Computed values

PBE+D3(BJ) predicts that an ultrathin sheet of 6H-cadmium iodide in P-3m1, no. 164 (1 layer) has a computed VBM–CBM gap of 2.44 eV. Measurements on bulk CdI2 (phase not stated) find a band gap of 3.1 eV (bulk). PBE predicts that an ultrathin sheet of MoSeS (molybdenum sulfide selenide) has a computed VBM–CBM gap of 1.54 eV. PBE gives the magnesium metasilicate ilmenite(10-11) surface (8.0 Å film) a computed VBM–CBM gap of 3.13 eV. Experimentally, bulk MgSiO3 (enstatite, Pbca) has a band gap of 8.8 eV (300 K, normal-incidence specular reflectance). PBEsol gives the orthorhombic Zn2MgSe3(010) surface in Imm2, no. 44 (6.1 Å film) a computed VBM–CBM gap of 2.08 eV. HSE06@PBE predicts that the monoclinic ordered Ge0.5Si0.5O2(001) surface in P21, no. 4 (21.1 Å film) has a computed VBM–CBM gap of 4.58 eV. HSE06@PBE predicts that monoclinic ordered Sn0.0625Ge0.0625Si0.875 in Cm, no. 8 has a computed VBM–CBM gap of 0.84 eV. PBE0 gives cubic VGaBa2O6 in Fm-3m, no. 225 a computed VBM–CBM gap of 3.58 eV. HSE06@PBE predicts that the monoclinic ordered In0.5Ga0.5Se0.5Te0.5(100) surface in C2, no. 5 (12.7 Å film) has a computed VBM–CBM gap of 1.26 eV.